Calculated properties

r2SCAN run on RuPdGeSi(100) surface in P2₁, No. 4, 14.4-Å-thick slab finished: surface energy = 1.39 J/m²
PBE run on IrMoO₅(010) surface in Amm2, No. 38, 7.9-Å-thick slab finished: density of states within about 0.2 eV of the Fermi level = 0.335 states/eV per atom
PBE+D3 run on Ag₂InGaSe₄(100) surface in I4̄, No. 82, 12.0-Å-thick slab finished: electron affinity = 5.03 eV
r2SCAN run on alpha-CTa₂(112̄0) surface in P3̄m1, No. 164, 6.2-Å-thick slab finished: density of states within about 0.2 eV of the Fermi level = 0.874 states/eV per atom
WC run on BiSbSe₂Te, 2D sheet finished: electron affinity = 4.98 eV
PBEsol run on Ir₃Te₄Se₄ in P1̄, No. 2, Br_Se defect (3-fold site), sublattice concentration 1/12 finished: substitution energy = 0.27 eV
PBEsol run on Cd₄SnSiO₈ in C2/m, No. 12 finished: energy of mixing from Cd2SnO4 and Cd2SiO4 in the Imma structure = 19.02 meV/atom
PBE run on GeSb₂Se₂Te₂, Ge_Sb (q = 0) defect (next to 6 Te) in a sheet, 28 atoms per supercell finished: height between the outermost atoms = 10.79 Å, mean outward shift of the defect site's first shell of neighbours = -0.064 Å, largest shift of a host atom = 0.258 Å